First-principles data

Crystal & Symmetry & Method & Remark & Result \\
\hline
Hg2CdZnS4 & I-42m & HSE06 with spin–orbit coupling & - & intrinsic a-axis conductivity normalised by the relaxation time τ at 900 K 0.0013 ×10¹⁸ per Ω m s; intrinsic c-axis conductivity per unit relaxation time (σ$_c$/τ) at T = 900 K 0.0012 ×10¹⁸ per Ω m s \\
Ca$_2$MnInO$_5$ & #4 & r²SCAN+U & without LO-TO splitting & highest optical phonon frequency at Γ 643 cm^-1 \\